According to PET-MAD-S 1.6 (machine-learned potential), LaB12Pb (space group P4/mmm) (-2% (001) biaxial strain) has an energy relative to the unstrained cell of 9.979 meV/atom and a mean in-plane stress, positive in tension of -7.828 GPa.